Simulation summary

## Si4C3Ge (P-43m), (001) plane strained biaxially by +1%
HSE06 results
calculated electronic band gap: 0.00 eV

## Mg2Sn2P3As (C2)
HISS results
calculated electronic band gap: 2.39 eV

## Cd7S4TeSe2 (Cm)
PBEsol results
calculated Eg^dir: 0.305 eV

## Cu2CdGeTe4 (I-42m), at 0.5 GPa
PBEsol results
cell volume per atom: 27.7 Å³/atom